With r2SCAN, we obtain for B2 IrAl a σ_abs/V for a small spherical nanoparticle in water at λ = 400–700 nm of 16 μm²/μm³ and a σ_abs/V for a small spherical nanoparticle in water at λ = 700–1350 nm of 6.3 μm²/μm³.